Ta2Nb4C3 (P-3m1), +0.75% uniaxial strain along [1-100] | DFT (PBE) | lattice constant a 3.146 Å | lattice constant c 14.92 Å | density 10.04 g/cm³ | mean distance to the nearest neighbour 2.195 Å | shortest distance from Ta to its first shell of neighbours 2.193 Å | longest distance from Ta to its first shell of neighbours 2.202 Å
chlorargyrite (AgCl), +4.5% shear strain between [001] and [110] | PBE+D3 | energy relative to the unstrained cell 0.922 meV/atom | shear stress 0.307 GPa
HfO8Zr3 (No. 12), at 4 GPa | DFT (r2SCAN) | calculated band gap 3.97 eV
Na2TaNbO6 (R3), -0.75% biaxial strain in the (0001) plane | PBE0@PBE | calculated smallest direct gap 6.993 eV
Hf2N5Ti3 (No. 166), +2% biaxial strain in the (0001) plane | RPBE | density of states within about 0.2 eV of the Fermi level 0.398 states/eV per atom
Pt (Fm-3m) | DFT (r2SCAN) | density of states within about 0.2 eV of the Fermi level 1.771 states/eV per atom | mean Fermi velocity 4.296 10⁵ m/s
HfNbO4 (No. 115), at 5 GPa | DFT (PBEsol) | volume 10.3 Å³/atom
Al2As2Sc2TaV (No. 6), at 6 GPa | DFT (PBEsol) | lattice constant a 5.150 Å | lattice constant b 3.717 Å | lattice constant c 6.662 Å | density 6.845 g/cm³ | mean distance to the nearest neighbour 2.547 Å | shortest distance from V to its first shell of neighbours 2.576 Å